DFT results

Compound; Case; Functional; Remark; Result
N on Si's site with added H near the interface of nitrided SiO2 on Si(001); z = 2.6 Å into Si, with z = 0 at interface 1; HISS; "one site in one model; one charge is only metastable; includes a wider rearrangement of the stack; the same calculation in HSE06 missed its lab check"; -1/-2 trap level above the silicon valence band edge 1.77 eV
B interstitial near the Si(001) interface with Si4O5N2; 0.5 Å into the amorphous Si4O5N2 from interface 2, bonded to 1 O + 2 Si at charge +1, bonded to 1 N + 1 O + 1 Si at charge -1; r2SCAN meta-GGA; "one site in one model; a metastable level in HSE06; includes a wider rearrangement of the stack; the same calculation in HSE06 missed its lab check"; 0/-1 trap level above the silicon valence band edge 0.72 eV